Computed values

Formula & Case & Theory & Remark & Result \\
\hline
hydrogen-terminated Si(110) surface & reaction SiHCl(g) + H* → SiH2Cl* (insertion in a surface bond) at a surface Si atom, surface supercell of 1.25 nm² & rev-vdW-DF2//r²SCAN+rVV10 & not checked against measurements & adsorption energy prior to reaction, negative for binding -0.69 eV; reaction energy relative to the separated reactants -2.18 eV \\
α-cristobalite SiO$_2$(101) with 4.9 Q3 silanols per nm² & etch step (*NH)3SiF + HCl(g) → (*NH)2SiClF + *NH2 (HCl breaking the Si-N back bond; NH in place of three of the site's O neighbours), cell area 1.63 nm² & ωB97M-V//r²SCAN+rVV10 & not checked against measurements & pre-reaction adsorption energy, negative for a bound state -0.44 eV; reaction energy from the separated reactants to the product 0.18 eV; energy of reaction at the most stable site found, referenced to the separated reactants -0.16 eV \\